Computed values

r2SCAN+rVV10 shifted to the HSE06 gap run on C11H15N3O5 (P-1) finished: index of refraction at 589 nm along a principal axis tilted 27° from b = 1.54, n (λ = 589 nm, E at 48° to a) = 1.75, n (λ = 589 nm, E at 52° to a) = 1.79
r2SCAN+rVV10 shifted to the HSE06 gap run on CsHgNpTe3 (Cmcm) finished: index of refraction along a at a wavelength of 589 nm = 3.67, index of refraction for b-polarized light (589 nm) = 2.74, RI at 589 nm (along c) = 3.17
r2SCAN+rVV10 shifted to the HSE06 gap run on AsBiSr2Zn (P21/m) finished: index of refraction for b-polarized light (589 nm) = 3.87, refractive index (589 nm, 29° from c) = 3.92, n (λ = 589 nm, E at 13° to a) = 4.28
r2SCAN+rVV10 shifted to the HSE06 gap run on BaBr9Cs3Sr2 (P-3m1) finished: refractive index perpendicular to the c axis at 589 nm = 1.68, RI at 589 nm (along c) = 1.69
r2SCAN shifted to the HSE06 gap run on AgBiCsF6 (P1) finished: n (λ = 589 nm, E at 23° to a) = 1.59, index of refraction at 589 nm along a principal axis tilted 30° from b = 1.72, refractive index (589 nm, 54° from c) = 1.76
r2SCAN+rVV10 shifted to the HSE06 gap run on C4H14Br2N2 (P21/c) finished: n (λ = 589 nm, E at 15° to a) = 1.66, index of refraction for b-polarized light (589 nm) = 1.67, refractive index (589 nm, 12° from c) = 1.69
r2SCAN+rVV10 shifted to the HSE06 gap run on Br4MgNa2 (Cmmm) finished: index of refraction along a at a wavelength of 589 nm = 1.74, index of refraction for b-polarized light (589 nm) = 1.74, RI at 589 nm (along c) = 1.75
r2SCAN+U shifted to the HSE06 gap run on F12K2NiPd3 (P1) finished: refractive index (589 nm, 35° from c) = 1.69, index of refraction at 589 nm along a principal axis tilted 34° from b = 1.78, index of refraction at 589 nm along a principal axis tilted 56° from b = 2.35
r2SCAN+rVV10 shifted to the HSE06 gap run on As2Br9K3 (P-3m1) finished: refractive index perpendicular to the c axis at 589 nm = 2.51, RI at 589 nm (along c) = 2.56
r2SCAN+rVV10 shifted to the HSE06 gap run on Se4SnY2 (C2/m) finished: refractive index (589 nm, 31° from c) = 3.33, index of refraction for b-polarized light (589 nm) = 3.43, n (λ = 589 nm, E at 56° to a) = 3.50
r2SCAN+rVV10 shifted to the HSE06 gap run on AgBr6TcTl (P312) finished: refractive index perpendicular to the c axis at 589 nm = 2.68, RI at 589 nm (along c) = 2.58
r2SCAN+U+rVV10 shifted to the HSE06 gap run on Br4CsMnNa (P21/m) finished: index of refraction for b-polarized light (589 nm) = 1.75, index of refraction along a at a wavelength of 589 nm = 1.76, index of refraction at 589 nm for light polarized perpendicular to the ab-plane = 1.78
r2SCAN shifted to the HSE06 gap run on GdNa2O4Tl (Fmmm) finished: index of refraction along a at a wavelength of 589 nm = 2.17, index of refraction for b-polarized light (589 nm) = 2.18, RI at 589 nm (along c) = 2.15
r2SCAN shifted to the HSE06 gap run on Ag2Cl6CuZn (P1) finished: n (λ = 589 nm, E at 31° to a) = 1.53, index of refraction at 589 nm along a principal axis tilted 55° from b = 1.84, refractive index (589 nm, 40° from c) = 2.39
r2SCAN+U shifted to the HSE06 gap run on AgFeMo2O8 (C2/c) finished: n (λ = 589 nm, E at 29° to a) = 2.12, index of refraction for b-polarized light (589 nm) = 2.16, refractive index (589 nm, 29° from c) = 2.20
r2SCAN+rVV10 shifted to the HSE06 gap run on Cl8Cu2LiRb3 (C2/m) finished: refractive index (589 nm, 33° from c) = 1.79, n (λ = 589 nm, E at 27° to a) = 1.92, index of refraction for b-polarized light (589 nm) = 2.38
r2SCAN+rVV10 shifted to the HSE06 gap run on C19H11NO3 (P-1) finished: n (λ = 589 nm, E at 29° to a) = 1.62, index of refraction at 589 nm along a principal axis tilted 41° from b = 2.16, index of refraction at 589 nm for light polarized perpendicular to the ab-plane = 2.39
r2SCAN+rVV10 shifted to the HSE06 gap run on Rb2BeGeBr6 (R3) finished: refractive index perpendicular to the c axis at 589 nm = 1.91, RI at 589 nm (along c) = 1.84
r2SCAN+rVV10 shifted to the HSE06 gap run on C12H6O4S4 (P21/c) finished: n (λ = 589 nm, E at 25° to a) = 2.01, index of refraction for b-polarized light (589 nm) = 2.95, refractive index (589 nm, 38° from c) = 4.63
r2SCAN+rVV10 shifted to the HSE06 gap run on C7H9Br4NTi (Aea2) finished: index of refraction along a at a wavelength of 589 nm = 2.01, index of refraction for b-polarized light (589 nm) = 2.02, RI at 589 nm (along c) = 1.97
r2SCAN shifted to the HSE06 gap run on BaF6Pb (R-3m) finished: refractive index perpendicular to the c axis at 589 nm = 1.57, RI at 589 nm (along c) = 1.62
r2SCAN shifted to the HSE06 gap run on Cu2HgO4 (I41/a) finished: refractive index perpendicular to the c axis at 589 nm = 3.08, RI at 589 nm (along c) = 3.97
r2SCAN shifted to the HSE06 gap + SOC run on CsBiSiS4 (P21/c) finished: RI at 589 nm (almost normal to the bc plane) = 2.60, index of refraction for b-polarized light (589 nm) = 2.70, refractive index (589 nm, 8° from c) = 2.82
r2SCAN+rVV10 shifted to the HSE06 gap run on I4InNaO12 (P21/c) finished: index of refraction for b-polarized light (589 nm) = 1.99, refractive index n for 589 nm light polarised almost normal to the a–b plane = 2.04, n (λ = 589 nm, E at 6° to a) = 2.19
r2SCAN shifted to the HSE06 gap run on Br2F6K3Os (C2/m) finished: refractive index (589 nm, 38° from c) = 1.58, n (λ = 589 nm, E at 42° to a) = 1.62, index of refraction for b-polarized light (589 nm) = 1.64
r2SCAN shifted to the HSE06 gap run on Cs3F8V (P63mc) finished: refractive index perpendicular to the c axis at 589 nm = 1.60, RI at 589 nm (along c) = 0.13
r2SCAN shifted to the HSE06 gap + SOC run on CaBiF5 (P21/c) finished: n (λ = 589 nm, E at 14° to a) = 1.65, index of refraction for b-polarized light (589 nm) = 1.71, refractive index (589 nm, 16° from c) = 1.71
r2SCAN+U+rVV10 shifted to the HSE06 gap run on BaCl5Ni (Immm) finished: index of refraction along a at a wavelength of 589 nm = 1.95, index of refraction for b-polarized light (589 nm) = 2.65, RI at 589 nm (along c) = 2.89
r2SCAN+rVV10 shifted to the HSE06 gap run on Cs4Cu6S5 (P31m) finished: refractive index perpendicular to the c axis at 589 nm = 2.21, RI at 589 nm (along c) = 2.02
r2SCAN shifted to the HSE06 gap run on AsLiNpO6 (P-1) finished: n (λ = 589 nm, E at 42° to a) = 1.77, index of refraction at 589 nm along a principal axis tilted 27° from b = 1.79, refractive index (589 nm, 48° from c) = 1.82
r2SCAN shifted to the HSE06 gap run on CdNa2O4Ti (I-4) finished: refractive index perpendicular to the c axis at 589 nm = 1.80, RI at 589 nm (along c) = 1.82
r2SCAN+rVV10 shifted to the HSE06 gap run on AgBaP (Cmcm) finished: index of refraction along a at a wavelength of 589 nm = 3.47, index of refraction for b-polarized light (589 nm) = 3.87, RI at 589 nm (along c) = 3.80